Computed values

formula  case  functional  remark  result
amorphous indium gallium zinc oxide with an atomic ratio of In:Ga:Zn = 2:1:3  Zn atom (bonded to 4 O and 1 H; to 4 O without the defect; 2.22 Å from the defect) at an O vacancy with one H 3.7 Å away (charge +1; as H on metal; the missing O was bonded to 3 In and 2 Zn; the metals nearest to the vacant site are Zn at 2.2 Å, In at 2.2 Å, In at 2.3 Å, In at 2.5 Å and Zn at 2.5 Å)  LAK on r2SCAN geometries  such values missed their lab check; a learned potential made the glass  quadrupole coupling C_Q of ⁶⁷Zn 21.0 MHz
In-Zn-O in the amorphous phase (In:Zn at. ratio 1:5)  Zn atom (bonded to 4 O at 1.92 to 2.07 Å), defect-free, melt-quenched sample 4  r2SCAN with semicore states  such values missed their lab check; a learned potential made the glass  quadrupole coupling C_Q of ⁶⁷Zn 15.7 MHz
In-Zn-O in the amorphous phase (In:Zn at. ratio 5:1)  Zn atom (bonded to 5 O at 2.01 to 2.35 Å), defect-free, melt-quenched sample 4  r2SCAN with semicore states  such values missed their lab check; a learned potential made the glass  quadrupole coupling C_Q of ⁶⁷Zn 29.6 MHz
amorphous Ga-Zn oxide (Ga:Zn = 2:1)  Zn atom (bonded to 3 O and 1 H; to 3 O without the defect; 1.69 Å from the defect) at an O vacancy with one H 2.2 Å away (charge -1; as H on metal; the missing O was bonded to 2 Ga and 1 Zn; the metals nearest to the vacant site are Ga at 1.2 Å, Zn at 1.9 Å, Ga at 2.4 Å, Ga at 2.7 Å and Zn at 3.1 Å)  LAK on r2SCAN geometries  such values missed their lab check; a learned potential made the glass; metals trap two of the electrons  quadrupole coupling C_Q of ⁶⁷Zn -22.6 MHz
amorphous Ga-Zn oxide (Ga:Zn = 1:2)  Zn atom (bonded to 4 O at 1.92 to 2.00 Å), defect-free, quenched sample 5  LAK on r2SCAN geometries  such values missed their lab check; a learned potential made the glass  quadrupole coupling C_Q of ⁶⁷Zn -14.0 MHz
In-Zn-O in the amorphous phase (In:Zn at. ratio 1:2)  Zn atom (bonded to 4 O; 3.39 Å from the defect) at an O vacancy (charge 0; the missing O was bonded to 1 In and 3 Zn; nearest metals Zn at 1.5 Å, Zn at 1.7 Å, Zn at 1.8 Å, In at 2.8 Å and In at 2.9 Å)  LAK on r2SCAN geometries  such values missed their lab check; a learned potential made the glass  quadrupole coupling C_Q of ⁶⁷Zn 16.8 MHz
Ga-Zn-O in the amorphous phase (Ga:Zn at. ratio 1:5)  Zn atom (with a share of the trapped electrons; neighbours O at 1.94, 2.05 and 2.06 Å; nearest metal Zn at 2.52 Å; 2.62 Å from the defect) at interstitial H (charge -1; as a hydroxyl; nearest metals Ga at 2.2 Å, Ga at 2.5 Å, Zn at 2.6 Å, Zn at 2.6 Å and Zn at 2.9 Å)  HSE06 on r2SCAN geometries  such values missed their lab check; a learned potential made the glass; it may ionize in a larger cell; metals trap two of the electrons, and in HSE06 such forms are almost never as stable as charge +1  quadrupole coupling C_Q of ⁶⁷Zn -14.1 MHz; field-gradient asymmetry η 0.52
In-Zn-O in the amorphous phase (In:Zn at. ratio 2:1)  Zn atom (bonded to 4 O; 3.97 Å from the defect) at an O vacancy holding one H (charge +1; as H on metal; the missing O was bonded to 3 In; nearest metals In at 2.0 Å, In at 2.3 Å, In at 2.4 Å, In at 3.1 Å and In at 3.2 Å)  HSE06 on r2SCAN geometries  such values missed their lab check; a learned potential made the glass; the structure isn't a minimum in HSE06  quadrupole coupling C_Q of ⁶⁷Zn -12.4 MHz
amorphous indium gallium zinc oxide with an atomic ratio of In:Ga:Zn = 1:3:6  Zn atom (bonded to 4 O at 1.97 to 2.09 Å), defect-free, melt-quenched sample 7  LAK on r2SCAN geometries  such values missed their lab check; a learned potential made the glass  quadrupole coupling C_Q of ⁶⁷Zn 24.3 MHz
In-Zn-O in the amorphous phase (In:Zn at. ratio 1:3)  Zn atom (bonded to 4 O at 1.89 to 2.07 Å), defect-free, melt-quenched sample 5  LAK on r2SCAN geometries  such values missed their lab check; a learned potential made the glass; the sign means little, as η is near 1  quadrupole coupling C_Q of ⁶⁷Zn 19.7 MHz
amorphous indium gallium zinc oxide with an atomic ratio of In:Ga:Zn = 1:4:1  Zn atom (bonded to 5 O; 2.54 Å from the defect) at interstitial H (charge +1; as a hydroxyl; nearest metals Zn at 2.5 Å, Ga at 2.6 Å, In at 2.6 Å, Ga at 2.8 Å and Ga at 2.8 Å)  HSE06 on r2SCAN geometries  such values missed their lab check; a learned potential made the glass; includes a lasting rearrangement of the glass  quadrupole coupling C_Q of ⁶⁷Zn 15.3 MHz
amorphous indium gallium zinc oxide with an atomic ratio of In:Ga:Zn = 5:1:6  Zn atom (bonded to 4 O; 3.82 Å from the defect) at an O vacancy (charge +2; the missing O was bonded to 2 In and 2 Zn; nearest metals Zn at 2.1 Å, In at 2.2 Å, In at 2.6 Å, Zn at 2.8 Å and Zn at 3.1 Å)  LAK on r2SCAN geometries  such values missed their lab check; a learned potential made the glass  quadrupole coupling C_Q of ⁶⁷Zn -11.0 MHz
amorphous In-Ga-Zn oxide (In:Ga:Zn = 3:1:1)  Zn atom (bonded to 4 O; 3.91 Å from the defect) at interstitial H (charge -1; as H on metal; nearest metals Zn at 1.6 Å, In at 2.3 Å, In at 2.6 Å, Zn at 3.7 Å and Ga at 3.7 Å)  HSE06 on r2SCAN geometries  such values missed their lab check; a learned potential made the glass; usually not the lowest form at this charge; includes a lasting rearrangement of the glass  quadrupole coupling C_Q of ⁶⁷Zn 30.9 MHz
amorphous indium gallium zinc oxide with an atomic ratio of In:Ga:Zn = 2:1:1  Zn atom (bonded to 4 O at 1.94 to 2.01 Å), defect-free, melt-quenched sample 8  LAK on r2SCAN geometries  such values missed their lab check; a learned potential made the glass  quadrupole coupling C_Q of ⁶⁷Zn -10.7 MHz
Ga-Zn-O in the amorphous phase (Ga:Zn at. ratio 1:1)  Zn atom (bonded to 4 O at 1.91 to 2.22 Å), defect-free, melt-quenched sample 8  LAK on r2SCAN geometries  such values missed their lab check; a learned potential made the glass  quadrupole coupling C_Q of ⁶⁷Zn 26.5 MHz
amorphous indium gallium zinc oxide with an atomic ratio of In:Ga:Zn = 5:1:3  Zn atom (bonded to 4 O; 3.93 Å from the defect) at an O vacancy (charge 0; the missing O was bonded to 1 In, 1 Ga and 1 Zn; nearest metals Ga at 1.4 Å, Zn at 1.6 Å, In at 2.1 Å, Zn at 3.3 Å and Zn at 3.4 Å)  HSE06 on r2SCAN geometries  such values missed their lab check; a learned potential made the glass  quadrupole coupling C_Q of ⁶⁷Zn -23.5 MHz
amorphous indium gallium zinc oxide with an atomic ratio of In:Ga:Zn = 3:1:2  Zn atom (bonded to 4 O; 3.71 Å from the defect) at an O vacancy with one H 4.0 Å away (charge -1; as H on metal; the missing O was bonded to 2 In and 2 Zn; the metals nearest to the vacant site are In at 1.3 Å, In at 1.7 Å, In at 2.8 Å, Zn at 3.8 Å and Ga at 3.8 Å)  HSE06 on r2SCAN geometries  such values missed their lab check; a learned potential made the glass; metals trap two of the electrons, and in HSE06 such forms are almost never as stable as charge +1  quadrupole coupling C_Q of ⁶⁷Zn -30.8 MHz
amorphous indium gallium zinc oxide with an atomic ratio of In:Ga:Zn = 2:1:2  Zn atom (bonded to 5 O; to 4 O without the defect; 2.60 Å from the defect) at interstitial H (charge -1; as a hydroxyl; nearest metals Ga at 2.3 Å, Ga at 2.5 Å, Ga at 2.6 Å, Zn at 2.6 Å and In at 2.6 Å)  HSE06 on r2SCAN geometries  such values missed their lab check; a learned potential made the glass; metals trap two of the electrons, and in HSE06 such forms are almost never as stable as charge +1; includes a lasting rearrangement of the glass  quadrupole coupling C_Q of ⁶⁷Zn 20.6 MHz
amorphous In-Ga-Zn oxide (In:Ga:Zn = 1:1:4)  Zn atom (bonded to 5 O at 1.99 to 2.25 Å), defect-free, quenched sample 6  LAK on r2SCAN geometries  such values missed their lab check; a learned potential made the glass  quadrupole coupling C_Q of ⁶⁷Zn -11.7 MHz
In-Zn-O in the amorphous phase (In:Zn at. ratio 1:1)  Zn atom (bonded to 4 O; 3.75 Å from the defect) at interstitial H (charge -1; as H on metal; nearest metals Zn at 1.6 Å, In at 1.9 Å, Zn at 2.2 Å, In at 3.2 Å and In at 3.2 Å)  DFT (r2SCAN)  such values missed their lab check; a learned potential made the glass; usually not the lowest form at this charge  quadrupole coupling C_Q of ⁶⁷Zn 35.9 MHz; field-gradient asymmetry η 0.18
amorphous indium gallium zinc oxide with an atomic ratio of In:Ga:Zn = 1:2:1  Zn atom (bonded to 4 O at 1.84 to 2.14 Å), defect-free, melt-quenched sample 6  r2SCAN with semicore states  such values missed their lab check; a learned potential made the glass  quadrupole coupling C_Q of ⁶⁷Zn -33.3 MHz
amorphous indium gallium zinc oxide with an atomic ratio of In:Ga:Zn = 4:2:3  Zn atom (bonded to 5 O; 3.72 Å from the defect) at an O vacancy (charge 0; the missing O was bonded to 2 In and 1 Zn; nearest metals In at 1.8 Å, Zn at 2.0 Å, In at 2.1 Å, In at 3.5 Å and Ga at 3.5 Å)  DFT (r2SCAN)  such values missed their lab check; a learned potential made the glass  quadrupole coupling C_Q of ⁶⁷Zn 21.2 MHz; field-gradient asymmetry η 0.23
amorphous indium gallium zinc oxide with an atomic ratio of In:Ga:Zn = 2:3:1  Zn atom (bonded to 4 O; 3.00 Å from the defect) at an O vacancy holding one H (charge -1; as H on metal; the missing O was bonded to 1 In and 2 Ga; nearest metals Ga at 1.7 Å, In at 1.8 Å, Ga at 2.1 Å, Ga at 3.0 Å and Ga at 3.5 Å)  HSE06 on r2SCAN geometries  such values missed their lab check; a learned potential made the glass; the structure isn't a minimum in HSE06; metals trap two of the electrons, and in HSE06 such forms are almost never as stable as charge +1; includes a lasting rearrangement of the glass  quadrupole coupling C_Q of ⁶⁷Zn 23.8 MHz
amorphous In-Ga-Zn oxide (In:Ga:Zn = 1:1:2)  Zn atom (with a share of the trapped electrons; neighbours O at 1.94, 2.05 and 2.23 Å; nearest metal In at 2.68 Å; 1.95 Å from the defect) at an O vacancy with one H 4.8 Å away (charge -1; as H on metal; the missing O was bonded to 1 In and 2 Zn; the metals nearest to the vacant site are In at 1.4 Å, Zn at 2.0 Å, Zn at 2.5 Å, Zn at 3.1 Å and Zn at 3.3 Å)  HSE06 on r2SCAN geometries  such values missed their lab check; a learned potential made the glass; metals trap two of the electrons, and in HSE06 such forms are almost never as stable as charge +1  quadrupole coupling C_Q of ⁶⁷Zn 27.4 MHz; field-gradient asymmetry η 0.75
Ga-Zn-O in the amorphous phase (Ga:Zn at. ratio 5:1)  Zn atom (bonded to 4 O; 3.89 Å from the defect) at an O vacancy holding one H (charge -1; as H on metal; the missing O was bonded to 2 Ga and 1 Zn; nearest metals Ga at 1.4 Å, Ga at 1.8 Å, Zn at 2.8 Å, Ga at 3.2 Å and Ga at 3.3 Å)  HSE06 on r2SCAN geometries  such values missed their lab check; a learned potential made the glass; metals trap two of the electrons  quadrupole coupling C_Q of ⁶⁷Zn 40.1 MHz